According to r2SCAN+SOC, the point defect V_Pt× in Ti₂IrPtCu₂Al₂ (space group #115) (32-atom supercell) has a near-Fermi-level density of states (DOS, window half-width ≈ 0.4 eV) of 0.555 states/eV per atom.
At the HSEsol level, the point defect Cu_Pt (4-fold site) in Sr₂MnPt₃Si₄ (space group #21) (substituted fraction x = 1/9) shows a near-Fermi-level density of states (DOS, window half-width ≈ 0.4 eV) of 0.337 states/eV per atom, a spin polarization ratio near the Fermi energy of 4.68 %, a total magnetization of the cell of 11.54 μ_B and a largest single-site spin moment (m_max) of 4.089 μ_B.
At the DFT-PBEsol level, MnPt₂Cu₅ (space group #55) shows a near-Fermi-level density of states (DOS, window half-width ≈ 0.4 eV) of 0.372 states/eV per atom and a largest single-site spin moment (m_max) of 3.657 μ_B.
At the HSE12s level, the (0 0 1) surface of ScAgSe₂ (space group #19) (6.5 Å thick) shows an electron affinity of 3.95 eV.